gas-phase reaction e + SiHBrI₂ → SiBrI₂ + H⁺ + 2e | PBE0-D3(BJ)//ωB97X-D3(BJ) (remark: not checked against measurements) | thermochemical threshold Eth(0 K) 17.02 eV
Si₃Ge in the P-4m2 structure with 6.25% substitution of Ge by Bi (7.5×10²⁰ cm⁻³), ordered alloy, periodic array of neutral dopants, at the undoped r2SCAN lattice, no spin-orbit coupling | TASK on r2SCAN geometries (remark: not checked against measurements) | host-core-aligned shift of the valence band maximum (VBM) with doping -0.029 eV | Bloch spectral weight of the VB edge 99 % | VBM weight on Bi 2.7 % | doping-induced conduction band edge shift (aligned at the host cores) -0.255 eV | CBM spectral weight 88 % | Bi contribution to the conduction band minimum 8.3 %
Si-Ge bond breaking by H2O in the water-solvated SiH(GeH₃)(SiH₃)-GeH₃ cluster model of SiGe, 3 further explicit waters, in pure water, associative path | PBE0-D3(BJ)/SMD//B3LYP-D4 (remark: this method missed its lab check; no saddle was found, so a constrained structure stands in for it) | free energy of the second transition state (Si–Ge bond breaking) relative to the isolated reactants at 25 °C 124.1 kJ/mol
cubic diindium trioxide, Cr incorporated on the In sublattice (Cr_{In}), charge +1, spin 1, on the In site with 6 O at a mean 2.19 Å, about C2 symmetry, nucleus: In with 6 O at 2.12 to 2.32 Å, 3.82 Å from the atom with the most spin, mean of 2 alike | DD-PBE0 on HSE06 geometries | CQ(¹¹⁵In) 210 MHz | net unpaired spin inside the atomic Voronoi polyhedron 0.002 electrons
amorphous InGaZnO4 of low density (5.24 g/cm³), O atom (bonded to 1 Ga and 3 Zn; 3.52 Å from the defect) at an O vacancy holding one H (charge -1; as H on metal; the missing O was bonded to 1 In and 2 Zn; nearest metals In at 1.7 Å, Zn at 1.8 Å, Zn at 1.9 Å, Zn at 2.5 Å and Zn at 3.2 Å) | LAK on r2SCAN geometries (remark: such values missed their lab check; a learned potential made the glass; metals trap two of the electrons, and in HSE06 such forms are almost never as stable as charge +1) | oxygen-17 quadrupolar coupling C_Q -2.89 MHz
Sn_Ga+H near the a-SiO₂/a-InGaZnO₄ interface (model 2), 6.3 Å into the amorphous InGaZnO4 from interface 1 | r2SCAN meta-GGA (remark: one site in one model; binding against interstitial H probably comes from the glass's unlike sites, not an attraction; not checked against measurements) | E_bind (> 0 if bound) relative to interstitial H 5.0 Å into amorphous InGaZnO₄, EF at mid-gap (a-InGaZnO₄) 0.52 eV
HfOsSi (hafnium osmium silicide) in Ima2, no. 46, r2SCAN structure, axes c < a < b | LAK + Boltzmann transport with a constant mean free path (remark: not checked against measurements) | three-axis average of the transverse orbital MR at a field-mean free path product of 100 T nm 1.8 % | three-axis average of the transverse orbital MR at a field-mean free path product of 1000 T nm 39 % | longitudinal Lorentz-force magnetoresistance Δρ/ρ0 (three-axis mean, B × mean free path = 100 T nm) 0.42 % | longitudinal Lorentz-force magnetoresistance Δρ/ρ0 (three-axis mean, B × mean free path = 1000 T nm) 9.3 %
Si(001)–SiO₂ interface model 3, Si atom (bonded to 4 Si at 2.35 to 2.57 Å; 2.1 Å from the defect's centre; 7.7 Å into the Si from the interface) at a Si vacancy (charge -2; 8.8 Å into the Si from the interface) in a stack | HSE06 hybrid DFT (remark: one small model of the interface; the carrier is trapped on other atoms nearby) | ground-state IAO charge of Si -0.09 e
near-interfacial Si-site C in the SiO₂/4H-SiC(11̄00) system, 2.0 Å into the 4H-SiC from interface 1, at a site bonded to 4 C | HSE06 hybrid DFT (remark: one site in one model; one charge is only metastable; this method missed its lab check) | vertical transition level for charge -2 to -1 above the VBM of 4H-SiC 2.63 eV | E_rel (q: -2 → -1, after the vertical transition) 0.89 eV | offset ΔQ of the potential energy minima in the configuration coordinate diagram, -1/-2 1.5 amu^½ Å
non-crystalline In–Ga–Zn oxide with [In]:[Ga]:[Zn] = 1:1:2, Zn atom (bonded to 4 O at 1.92 to 2.02 Å), defect-free, quenched sample 4 | LAK on r2SCAN geometries (remark: such values missed their lab check; a learned potential made the glass) | ⁶⁷Zn quadrupole coupling constant (C_Q) 22.9 MHz
gas-phase dissociative electron attachment e⁻ + InMe2(iBu) → InMe2 + iBu⁻ | B2GP-PLYP-D3(BJ)//ωB97X-D3(BJ) (remark: not checked against measurements) | thermochemical threshold Eth(0 K) 2.57 eV
adsorbate-free (111) surface of CoSi₂ with Si/Co/Si as its top three atomic layers, surface Si atom (bonded to 3 Co and 2 Si, and to O of the adsorbate; level with the adsorbate-free surface's top heavy atom; one of 2 alike) beside intact adsorbed SO2, coverage 0.91 per nm² | r2SCAN+rVV10 | shortest Si–Co bond 2.26 Å | longest Si-Co bond distance 2.33 Å | shortest Si–Si bond 2.56 Å | upper end of the Si–Si bond-length range 2.59 Å | Si–O bond length to the adsorbate 1.75 Å
tungsten silicide (WSi₂) in I4/mmm, no. 139, vacancy-mediated migration of Ru, on W's site, paired with a vacancy of W | r2SCAN meta-GGA (remark: this method missed its lab check; may not be converged with the cell's size; an upper bound) | diffusion activation energy at constant vacancy concentration 6.77 eV
substitutional nitrogen at the O site in the 180° polarization domain wall lying on (010) in Pca2_1 Hf₀.₅Zr₀.₅O₂, with the tetragonal pattern kept and the polar layers in register, cations ordered in planes that alternate along c, at -2% biaxial strain across the polar axis, charge -1, defect at (0.25, 0.75, 0.25) of the non-polar parent's cell, 3-fold O site, one defect per 53 Å² of wall, wall moving with oxygen staying in its cation tetrahedron | r2SCAN on r2SCAN+rVV10 geometries (remark: not checked against measurements; the periodic cell distorts the wall's potential step; a lower state, in which the wall leaves or distant rows reverse, isn't counted; corrected for a drift in the clean cell's energy; uncorrected for its images' field, which can attract the wall) | ΔE‡ of the domain-wall step through the defect, easier direction 0.017 eV | harder-direction activation barrier for a domain-wall step across the defect 0.400 eV
adsorbed layer of Br atoms on Si-terminated TaSi₂(101̄2), 1.53 nm² cell | rev-vdW-DF2 (remark: not checked against measurements; the surface itself rearranges; may be far too high, as forms that rebuild the surface were set aside) | average formation energy per adsorbate at a coverage of 9.8 nm⁻², relative to gas-phase Br₂ -1.43 eV | average formation energy per adsorbate at a coverage of 10.5 nm⁻², relative to gas-phase Br₂ -1.36 eV
wz-AlN:B,Gd with 16.7% B and 16.7% Gd as percentages of all cation sites, stress-free, one quasi-random Al32B8Gd8N48 cell | HSE06 hybrid DFT | open-circuit longitudinal sound velocity along the c axis 8.22 km s⁻¹
wurtzite AlN with Ca on 16.7% of the cation sites and Ti on 16.7% of the cation sites, (0001) film at +3% biaxial strain, one quasi-random Al32Ca8Ti8N48 cell | HSE06 on r2SCAN+rVV10 geometries (remark: this method missed its lab check) | calculated band gap (counting any defect levels) 2.49 eV
R3m-phase InGaZnO₄ doped on the In site at Y/(Y + In) = 25 at.% (3.1×10²¹ Y atoms/cm³), crystal with Ga and Zn in separate layers, periodic array of neutral dopants, at the undoped r2SCAN lattice, no spin-orbit coupling | LAK on r2SCAN geometries (remark: not checked against measurements) | calculated forbidden energy gap of the dopant-free host 1.981 eV | calculated eigenvalue gap between occupied and empty bands of the doped system on the k-mesh used 2.299 eV
cubic boron nitride, N self-interstitial (Nᵢ), charge 0, spin 1/2, about D2 symmetry, nucleus: N with 4 B at 1.53 to 1.58 Å, 2.24 Å from the atom with the most spin, mean of 4 alike | r2SCAN on HSE06 geometries | ¹⁴N quadrupole coupling constant e²qQ/h -0.61 MHz | net unpaired spin inside the atomic Voronoi polyhedron 0.038 electrons
the gas-phase dissociative electron attachment e⁻ + SiHClI → SiHCl⁻ + I | PBE0-D3(BJ)//ωB97X-D3(BJ) (remark: not checked against measurements) | thermochemical threshold Eth(0 K) 0.87 eV
reaction star-C4* → CCC* + C* on Co/Si-terminated CoSi(100), star-C4: three bare carbon atoms around a fourth | rev-vdW-DF2 | C–C distance at the transition state (breaking bond) 2.40 Å | magnitude of the TS imaginary frequency with the slab atoms held fixed 260 1/cm | q_Bader(ads) at the TS -3.76 e | zero-point energy contribution to the forward activation barrier -0.07 eV
free pair of neutral lithium and yttrium atoms, lowest electronic state found, spin-unrestricted | scalar-relativistic r2SCAN | total spin squared ⟨S²⟩ at an interatomic distance of 0.8 Å 2.02 | total spin squared ⟨S²⟩ at an interatomic distance of 0.9 Å 2.03 | total spin squared ⟨S²⟩ at an interatomic distance of 1 Å 2.03 | total spin squared ⟨S²⟩ at an interatomic distance of 1.1 Å 2.04 | total spin squared ⟨S²⟩ at an interatomic distance of 1.2 Å 2.06 | total spin squared ⟨S²⟩ at an interatomic distance of 1.3 Å 2.07
molybdenite (moly disulfide) in P6₃/mmc, no. 194, Cl in an interstitial position (Clᵢ) | DD-RSH-CAM (remark: a lower state may be missing; this method missed its lab check) | maximum stable charge state 1 e | minimum stable charge q_min -1 e
HfO₂ in the tetragonal P42/nmc structure with Al replacing 6.25% of the cations, charge-balanced by vacancies on 1.56% of the O sites, clamped to the polar phase's (001) plane at +2% biaxial strain, in its own lowest orientation, one quasi-random Hf30Al2O63 cell | DFT-LDA (remark: the same calculation in r2SCAN+rVV10 missed its lab check; the tetragonal cell is distorted, and is tetragonal only on average) | relative energy with respect to the ferroelectric Pca2_1 film 22.0 meV per formula unit